Simulation summary

AlB2N3(11-20) in P3m1, No. 156, 8.2 Å film by PBEsol → nearest-neighbor distance averaged over all atoms 1.563 Å, z_max − z_min of the slab's atomic positions 7.440 Å, shortest nearest-neighbor distance 1.441 Å